One impact of a neutral 25 eV Ar atom on initially bare monoclinic HfO2(-111), after adding 10.7 HCl per nm² (incident along the normal, on a line that passes 1.65 Å from Cl 1.4 Å below the top and 0.67 Å from H 4.0 Å below the top, slab at 0 K, depths below the host's highest atom, negative above it) was studied in r2SCAN molecular dynamics (remark: the total energy wasn't well conserved; one trajectory, not a mean), where its gain in potential energy (at 544.5 fs) equals 7.33 eV and its gain in potential energy (at 626.6 fs) equals 6.58 eV.

Within r2SCAN molecular dynamics, the recoil ejection of SiI from the surface of I-modified (100) Si (2×1 reconstruction, starting termination of one H per dimer atom, 1.7 I-for-H substitutions per nm²) (kick along the outward normal to the group SiI as a whole, which has 3 Si-Si bonds to the surface and whose Si lies 2.28 Å below the highest atom, 1.18 nm² cell at 0 K, one trajectory after a recoil of 31.24 eV) is found to have a gain in potential energy (at 8.52 fs) of 0.93 eV, a gain in potential energy (at 17.23 fs) of 2.67 eV, a gain in potential energy (at 26.05 fs) of 4.27 eV, a gain in potential energy (at 34.98 fs) of 5.44 eV, a gain in potential energy (at 44.05 fs) of 6.32 eV and a gain in potential energy (at 53.26 fs) of 7.07 eV.